Calculated properties

BEEF-vdW gives tetragonal Sc5As4Se in I4/m a density of states within about 0.4 eV of the Fermi energy of 0.280 states/eV per atom.

r²SCAN predicts that cubic Hf2Ir6B in Fm-3m has a density of states within about 0.4 eV of the Fermi energy of 0.351 states/eV per atom.